First-principles data

Crystal & Space group & System & Theory & Remark & Result & lab value \\
\hline
La$_6$Cu$_3$Zn$_{11}$InGa$_9$ & P2, monoclinic & - & r2SCAN meta-GGA & doubtful: the average over energy may be far from the value at the Fermi level itself, and can even change the other way & density of states within about 0.4 eV of the Fermi energy 0.394 states/eV per atom & - \\
Zr3CoNi2Al3 & P-62m & (10-10) surface, 11.7 Å film & HSE12 & doubtful: it includes the strain energy of another functional's geometry & surface formation energy 2.2 J/m2 & - \\
AgHg$_2$BS$_4$ & Pmn2$_1$, orthorhombic & Au incorporated on the Hg sublattice (AuHg), sublattice concentration 1/8 & r2SCAN meta-GGA & - & theoretical largest energy gap near the Fermi level 1.024 eV; theoretical energy gap between occupied and unoccupied states 0.000 eV & - \\
α-As$_2$Te$_3$ & - & Pb incorporated on the Te sublattice (PbTe) (site 3 of 3), sublattice concentration 1/18 & BEEF-vdW & - & substitutional energy 0.5 eV & - \\
Y6SiS5 & C2/m & Se substituting for S (site 2 of 3), 20% Se & rev-vdW-DF2 & - & density of states within about 0.4 eV of the Fermi energy 0.379 states/eV per atom & - \\
Ca$_2$Mg$_2$Cu (11$\bar{2}$0) & R$\bar{3}$m, rhombohedral & 5.2-Å-thick slab & HSE06 hybrid DFT & - & density of states within about 0.2 eV of the Fermi energy 0.574 states/eV per atom & - \\
Zr$_5$Te$_6$ & P$\bar{3}$m1, trigonal & La incorporated on the Zr sublattice (LaZr) (site 1 of 4), sublattice concentration 1/15 & SOGGA11 & doubtful: it includes the strain energy of another functional's geometry & substitutional energy -0.3 eV & - \\
Sn$_8$Ge$_7$Si & P3m1, trigonal & neutral vacant Sn site (VSn) (site 4 of 8), 48-atom cell, μ$_i$ = μ$_i$(pure element) & DFT-LDA & doubtful: it includes the strain energy of another functional's geometry & E$_f$ 1.7 eV & - \\
TiAu$_2$ & I4/mmm, tetragonal & Pd incorporated on the Au sublattice (PdAu), sublattice concentration 1/18 & N12 & - & density of states within about 0.4 eV of the Fermi energy 0.814 states/eV per atom; net spin magnetisation per cell 0.005 μ_B; maximum local spin moment 0.001 μ_B & - \\
TiMoCo$_6$ & P4/mmm, tetragonal & Fe incorporated on the Co sublattice (FeCo) (next to 8 Co, 2 Mo and 2 Ti), sublattice concentration 1/24 & r2SCAN meta-GGA & doubtful: the reference from which the result counts may be unsound & substitutional energy -0.7 eV & - \\
LaAu$_3$Al$_3$ & - & thin (100)-oriented layer, thickness: approx. 9 Å, indexing: ordered cell, substitution: Ga for outermost Al & GGA-PBEsol & - & work function 4.1 eV & - \\
MnAgIn$_2$Se$_3$S & Cm, monoclinic & - & GGA-PBEsol & - & E$_f$ -0.3 eV atom⁻¹ & - \\
PtZn7Ag & Fmm2 & - & PET-OMat-S (machine-learned potential) & - & Voigt–Reuss–Hill shear modulus 20.20 GPa; E$_{VRH}$ 56.45 GPa; highest Γ-point phonon frequency of the simulation cell 179.4 1/cm; energy of mixing ΔE$_{mix}$ (reference states: PtZn$_8$ and PtAg$_8$, both in space group I4/mmm) -20.14 meV atom⁻¹; Poisson's ratio ν$_H$ in the Hill approximation 0.397; polycrystalline longitudinal elastic wave velocity v$_l$ 3.569 km s⁻¹ & - \\
Sn$_2$GeSi (110) & I$\bar{4}$2d, tetragonal & film thickness: 6.4 Å, termination: H & r²SCAN+rVV10+SOC & - & ionization energy 4.8 eV & - \\
CoPdNi$_2$ (11$\bar{2}$0) & P$\bar{6}$m2, hexagonal & 7.7-Å-thick slab & HSE06 hybrid DFT & doubtful: the run may have ended in a false, metastable or unconverged electronic or spin state & magnetic moment 1.1 Bohr magnetons per atom & - \\
Ru5GeSi4 & P4/mmm & (110) surface, 8.3 Å film & N12 & doubtful: it includes the strain energy of another functional's geometry & surface formation energy 1.9 J/m2 & - \\
BaSrCaFeO$_6$ & F$\bar{4}$3m, cubic & neutral vacant O site (VO), simulation box of 30 atoms & PBEsol+DMFT & - & maximum PM-phase persistent d-shell moment 2.844 μ_B; largest instantaneous d-shell moment m$_{inst}$ 3.116 μ_B & - \\
InN & F-43m & Cr substituting for In, 1 in 16 & GGA-PBEsol & - & substitutional energy -0.3 eV & - \\
SrIrCoO6 & P312 & - & GGA-PBEsol & - & density of states within about 0.2 eV of the Fermi energy 0.801 states/eV per atom; Voigt–Reuss–Hill shear modulus 41.83 GPa; E$_{VRH}$ 110.8 GPa; second-order elastic constant C$_{11}$ 230.0 GPa; second-order elastic constant C$_{12}$ 128.8 GPa; second-order elastic constant C$_{13}$ 58.43 GPa & - \\
ZnBr$_2$ & I$\bar{4}$2d, tetragonal & Cd incorporated on the Zn sublattice (CdZn), sublattice concentration 1/10 & PBEsol+D3(BJ) & doubtful: it includes the strain energy of another functional's geometry & substitutional energy 0.2 eV & - \\
Ba$_2$Sr$_2$P$_2$O (100) & I4/mmm, tetragonal & 12.1-Å-thick slab & r²SCAN+D4 & - & electron affinity χ 2.1 eV & - \\
Sc$_2$Rh$_6$B (111) & Fm$\bar{3}$m, cubic & 9.1-Å-thick slab & HSE06 hybrid DFT & - & work function 4.4 eV & - \\
Sn$_4$GeS$_4$Se$_6$ & P3m1, trigonal & - & SCAN+rVV10 & - & theoretical largest energy gap near the Fermi level 0.236 eV; theoretical energy gap between occupied and unoccupied states 0.236 eV & - \\
HfRhPtIn & I-4m2 & - & v2-sregTM & - & density of states within about 0.2 eV of the Fermi energy 0.321 states/eV per atom; ⟨v$_F$⟩ 3.016 10⁵ m/s & - \\
Ti & P6/mmm, hexagonal & substitutional La impurity (LaTi) (14-fold site), doped with 11.1% lanthanum & mBEEF & - & density of states within about 0.4 eV of the Fermi energy 1.264 states/eV per atom & - \\
HgZnSeTe (100) & Pmn2$_1$, orthorhombic & 4.3-Å-thick slab & HSE06 hybrid DFT & doubtful: it includes the strain energy of another functional's geometry & surface formation energy 0.1 J/m2 & - \\
Nb (111) & Fd$\bar{3}$m, cubic & 15.4-Å-thick slab & MEAM (force field) & - & surface formation energy 2.1 J/m2 & Nb (Im-3m): mean surface energy 2.1 J/m² (high temperature, printed temperature unit doubtful) \\
La$_9$In$_3$O$_2$ & P$\bar{3}$m1, trigonal & neutral vacant La site (VLa) (13-fold site), simulation box of 28 atoms & r²SCAN+rVV10 & - & density of states within about 0.4 eV of the Fermi energy 0.860 states/eV per atom & - \\
CaTlTeI & - & nanosheet & HISS & doubtful & electron affinity χ 3.5 eV & - \\
WRuB$_4$ & P$\bar{6}$m2, hexagonal & - & PBEsol+DMFT & - & theoretical bandgap energy 0.0 eV & - \\
Cu2VS4 & - & P substituting for S in a sheet, 1 in 16 & r2SCAN meta-GGA & - & unit-cell parameter a 5.204 Å; thickness excluding van der Waals radii 3.201 Å; average bond length at the dopant site (3 nearest neighbors) 2.324 Å; ΔA$_{atom}$/A$_{atom}$ -7.103 % & - \\
ScIrCoGa (110) & F$\bar{4}$3m, cubic & 8.6-Å-thick slab & HSE06 hybrid DFT & doubtful: the cells may be in different spin or electronic states, so their differences needn't come from the stated change & work function 4.1 eV & - \\